DFT results

trigonal strontium zinc tantalate (space group P-3m1, trigonal), conduction electrons by r²SCAN + SOC → Seebeck coefficient α for a doping density of 1e+18/cm³ at room temperature -474 μV K⁻¹, Seebeck coefficient α for a doping density of 1e+19/cm³ at room temperature -280 μV K⁻¹, Seebeck coefficient α for a doping density of 1e+20/cm³ at room temperature -117 μV K⁻¹, Seebeck coefficient α for a doping density of 1e+21/cm³ at room temperature -62 μV K⁻¹
monoclinic LiH3As2O7 (space group C2/m, monoclinic), holes by r²SCAN + SOC (remark: The holes are so heavy that they may hop rather than move in bands, which the calculation assumes) → Seebeck coefficient α for a doping density of 1e+18/cm³ at room temperature 782 μV K⁻¹, Seebeck coefficient α for a doping density of 1e+19/cm³ at room temperature 583 μV K⁻¹, Seebeck coefficient α for a doping density of 1e+20/cm³ at room temperature 385 μV K⁻¹, Seebeck coefficient α for a doping density of 1e+21/cm³ at room temperature 188 μV K⁻¹
rhombohedral LaY2ScSe6 (space group R3, rhombohedral), conduction electrons by HSE06 + SOC → Seebeck coefficient α for a doping density of 1e+18/cm³ at room temperature -667 μV K⁻¹, Seebeck coefficient α for a doping density of 1e+19/cm³ at room temperature -469 μV K⁻¹, Seebeck coefficient α for a doping density of 1e+20/cm³ at room temperature -275 μV K⁻¹, Seebeck coefficient α for a doping density of 1e+21/cm³ at room temperature -106 μV K⁻¹
monoclinic ZnVO3F (space group P2_1/m, monoclinic), conduction electrons by HSE06 + SOC → Seebeck coefficient α for a doping density of 1e+18/cm³ at room temperature -696 μV K⁻¹, Seebeck coefficient α for a doping density of 1e+19/cm³ at room temperature -498 μV K⁻¹, Seebeck coefficient α for a doping density of 1e+20/cm³ at room temperature -303 μV K⁻¹, Seebeck coefficient α for a doping density of 1e+21/cm³ at room temperature -134 μV K⁻¹
tetragonal Hg2SnSiP4 (space group I-4, tetragonal), holes by r²SCAN + SOC (remark: The undoped crystal's own electrons and holes change the coefficient by 10 μV/K or more up to 10¹⁸ per cm³ at 900 K, and the second set's often at heavier doping and lower temperature too. Those values hang on the gap, and on giving electrons and holes the same relaxation time. r2SCAN usually makes a gap too narrow. HSE06 gives these bands a gap of 1.17 eV) → Seebeck coefficient α for a doping density of 1e+18/cm³ at room temperature 526 μV K⁻¹, Seebeck coefficient α for a doping density of 1e+19/cm³ at room temperature 334 μV K⁻¹, Seebeck coefficient α for a doping density of 1e+20/cm³ at room temperature 167 μV K⁻¹, Seebeck coefficient α for a doping density of 1e+21/cm³ at room temperature 58 μV K⁻¹
rhombohedral BiAuSeS (space group R3m, rhombohedral), holes by r²SCAN + SOC (remark: The undoped crystal's own electrons and holes change the coefficient by 10 μV/K or more up to 10¹⁹ per cm³ at 600 K and up to 10²⁰ at 900 K, and the second set's often at heavier doping and lower temperature too. Those values, of which some even have their sign reversed, hang on the gap, and on giving electrons and holes the same relaxation time. r2SCAN usually makes a gap too narrow. HSE06 gives these bands a gap of 0.71 eV) → Seebeck coefficient α for a doping density of 1e+18/cm³ at room temperature 658 μV K⁻¹, Seebeck coefficient α for a doping density of 1e+19/cm³ at room temperature 461 μV K⁻¹, Seebeck coefficient α for a doping density of 1e+20/cm³ at room temperature 270 μV K⁻¹, Seebeck coefficient α for a doping density of 1e+21/cm³ at room temperature 107 μV K⁻¹
La2W3O12 (space group C2/c), electrons by HSE06 + SOC → Seebeck coefficient α for a doping density of 1e+18/cm³ at room temperature -574 μV K⁻¹, Seebeck coefficient α for a doping density of 1e+19/cm³ at room temperature -376 μV K⁻¹, Seebeck coefficient α for a doping density of 1e+20/cm³ at room temperature -188 μV K⁻¹, Seebeck coefficient α for a doping density of 1e+21/cm³ at room temperature -46 μV K⁻¹
hexagonal Ba4OBr6 (space group P6_3mc, hexagonal), conduction electrons by r²SCAN + SOC → Seebeck coefficient α for a doping density of 1e+18/cm³ at room temperature -604 μV K⁻¹, Seebeck coefficient α for a doping density of 1e+19/cm³ at room temperature -408 μV K⁻¹, Seebeck coefficient α for a doping density of 1e+20/cm³ at room temperature -227 μV K⁻¹, Seebeck coefficient α for a doping density of 1e+21/cm³ at room temperature -82 μV K⁻¹
tetragonal LiCuO (space group I4/mmm, tetragonal), conduction electrons by r²SCAN + SOC → Seebeck coefficient α for a doping density of 1e+18/cm³ at room temperature -489 μV K⁻¹, Seebeck coefficient α for a doping density of 1e+19/cm³ at room temperature -293 μV K⁻¹, Seebeck coefficient α for a doping density of 1e+20/cm³ at room temperature -120 μV K⁻¹, Seebeck coefficient α for a doping density of 1e+21/cm³ at room temperature -39 μV K⁻¹
rhombohedral BiGa3(BO3)4 (space group R32, rhombohedral), conduction electrons by HSE06 + SOC → Seebeck coefficient α for a doping density of 1e+18/cm³ at room temperature -716 μV K⁻¹, Seebeck coefficient α for a doping density of 1e+19/cm³ at room temperature -518 μV K⁻¹, Seebeck coefficient α for a doping density of 1e+20/cm³ at room temperature -320 μV K⁻¹, Seebeck coefficient α for a doping density of 1e+21/cm³ at room temperature -126 μV K⁻¹
ZnBeSe2 (space group P-4m2), holes by HSE06 + SOC → Seebeck coefficient α for a doping density of 1e+18/cm³ at room temperature 408 μV K⁻¹, Seebeck coefficient α for a doping density of 1e+19/cm³ at room temperature 230 μV K⁻¹, Seebeck coefficient α for a doping density of 1e+20/cm³ at room temperature 119 μV K⁻¹, Seebeck coefficient α for a doping density of 1e+21/cm³ at room temperature 43 μV K⁻¹
BaSrBi2O6 (space group P21), electrons by HSE06 + SOC → Seebeck coefficient α for a doping density of 1e+18/cm³ at room temperature -359 μV K⁻¹, Seebeck coefficient α for a doping density of 1e+19/cm³ at room temperature -174 μV K⁻¹, Seebeck coefficient α for a doping density of 1e+20/cm³ at room temperature -74 μV K⁻¹